| Crystal | Symmetry | Functional | Result |
|---|---|---|---|
| BaGe | I41/amd | r2SCAN | average Bader volume of Ba 31.4 Å3; average Bader volume of Ge 35.8 Å3 |
| rhombohedral sodium gallium neptunium sulfide (Na3GaNp3S8) | R-3m | r2SCAN | average Bader volume of Na 9.5 Å3; average Bader volume of Ga 11.3 Å3; average Bader volume of Np 20.5 Å3; average Bader volume of S 32.2 Å3 |
| tetragonal BrCl2Cs2ISn | I4mm | r²SCAN+rVV10 | average Bader volume of Cs 40.4 Å3; average Bader volume of Sn 21.6 Å3; average Bader volume of I 58.5 Å3; average Bader volume of Br 47.6 Å3; average Bader volume of Cl 32.1 Å3 |
| monoclinic potassium cobalt zirconium sulfide (KCoZrS3) | P21/m | r2SCAN | average Bader volume of K 20.7 Å3; average Bader volume of Co 12.4 Å3; average Bader volume of Zr 12.5 Å3; average Bader volume of S 28.6 Å3 |
| CuInW2O8 | C2/c | r2SCAN | average Bader volume of Cu 10.3 Å3; average Bader volume of In 11.4 Å3; average Bader volume of W 9.1 Å3; average Bader volume of O 12.4 Å3 |
| Ba2UO2N2 | I4/mmm | r2SCAN | average Bader volume of Ba 25.1 Å3; average Bader volume of U 14.4 Å3; average Bader volume of O 17.1 Å3; average Bader volume of N 13.9 Å3 |
| orthorhombic zirconium rhodium silicide (Zr3Rh2Si3) | Cmcm | r2SCAN | average Bader volume of Zr 14.7 Å3; average Bader volume of Rh 19.2 Å3; average Bader volume of Si 16.7 Å3 |
| orthorhombic Ti-Nb-V compound TiNb6V | Cmmm | r2SCAN | average Bader volume of Ti 12.1 Å3; average Bader volume of Nb 18.9 Å3; average Bader volume of V 14.5 Å3 |
| monoclinic Y-Ni-Al compound Y3NiAl3 | C2/m | r2SCAN | average Bader volume of Y 18.1 Å3; average Bader volume of Ni 26.7 Å3; average Bader volume of Al 24.9 Å3 |
| cubic thulium rhodium germanide (Tm3Rh4Ge13) | Pm-3n | r2SCAN | average Bader volume of Tm 14.9 Å3; average Bader volume of Rh 18.1 Å3; average Bader volume of Ge 18.2 Å3 |
| orthorhombic La-Mg-Ag compound LaMg3Ag | Pnma | r2SCAN | average Bader volume of La 30.7 Å3; average Bader volume of Mg 15.7 Å3; average Bader volume of Ag 48.6 Å3 |
| petalite (AlLiO10Si4) | - | r2SCAN | average Bader volume of Li 3.0 Å3; average Bader volume of Al 3.5 Å3; average Bader volume of Si 2.7 Å3; average Bader volume of O 19.0 Å3 |
| orthorhombic C4H5N3O5 | Cmc21 | r²SCAN+rVV10 | average Bader volume of C 5.3 Å3; average Bader volume of H 2.0 Å3; average Bader volume of O 16.1 Å3; average Bader volume of N 14.0 Å3 |
| Sc4SBr6 | Pbam | r²SCAN+rVV10 | average Bader volume of Sc 11.2 Å3; average Bader volume of S 25.1 Å3; average Bader volume of Br 34.1 Å3 |
| Zn4Ga2Al3 | P3m1 | r2SCAN | average Bader volume of Zn 15.9 Å3; average Bader volume of Ga 17.7 Å3; average Bader volume of Al 14.8 Å3 |
| Sc3Ni4Zn4 | Immm | r2SCAN | average Bader volume of Sc 11.4 Å3; average Bader volume of Ni 17.6 Å3; average Bader volume of Zn 15.4 Å3 |